| crystal | system | method | Wiberg bond order between the central Hf and the leaving N | IAO partial charge of the central Hf [e] | partial charge on the leaving nitrogen from intrinsic atomic orbital analysis [e] |
|---|---|---|---|---|---|
| second transition state in the aqueous cleavage of the Hf-N bond of HfF3-NH2 (a cluster model of the oxidised surface of a nitride of Hf) by HF with H3O⁺ | 3 further explicit waters, etchant at 1 mol/L, its parts already together, a path on which the metal first binds the new group; at this point: Hf-N breaks and 2 H transfers | ωB97M-V/SMD//B3LYP-D4 | 0.12 | 1.90 | -0.84 |